Calculated properties

compound; space group; functional; result
GaMgLa2N; P4/mmm; r²SCAN; "electric field gradient Vzz at La -21.3 ×10²¹ V/m²; electric field gradient asymmetry η at the lanthanum nucleus 0.37; La NQCC (absolute value) 106 MHz; highest nuclear quadrupole resonance frequency of lanthanum 22.4 MHz; electric field gradient Vzz at Mg -3.44 ×10²¹ V/m²; electric field gradient asymmetry η at the magnesium nucleus 0.00"
Mo2WTe6; P3m1; r2SCAN+rVV10; "mh (∥ ab) 0.60 m₀; effective hole mass along the crystallographic c axis 21 m₀"
Zr2Sc3; C2/m; r²SCAN; heat of formation 0.0 eV/atom
C11H9N3O; P-1; r2SCAN+rVV10 shifted to the HSE06 gap; "589 nm refractive index along an indicatrix axis inclined at 24° to b 1.55; n(589 nm) at 16° from the a axis 2.00; refractive index at 589 nm at 24° to the c axis 2.20"
Cs2KV3F12; P-1; HSE06; calculated band-gap energy 3.3 eV
LaY2In3Te6; C2/m; r2SCAN+rVV10 shifted to the HSE06 gap; "n(589 nm) at 4° from the a axis 3.70; refractive index nb at 589 nm 3.70; refractive index n for 589 nm light polarised almost normal to the a–b plane 4.13"
ZrHgLi2F8; I-4; r2SCAN + SOC; "valence-band spin splitting Δv 76 meV; conduction-band spin splitting 0.00 meV"
Ga6Zn2Ag3; R-3m; r²SCAN; "shortest Zn–Ga bond length 2.66 Å; shortest Ag–Ga bond length 2.78 Å"